When the third transition state in the aqueous cleavage of the Ti-N bond of Ti(OOH)(OH)2-NHTi(OH)3 (a cluster model of titanium nitride in peroxide) by HO2⁻ (keeping its O-O bond) (3 further explicit waters, etchant at 1 mol/L, a path on which the metal first binds the new group; at this point: H transfer) is calculated with ωB97M-V/SMD//B3LYP-D4, the Ti-N WBO (bond to leaving group) is 0.52, the intrinsic atomic orbital partial charge on the central titanium atom is 1.45 e and the IAO atomic charge on the departing N atom is -0.96 e.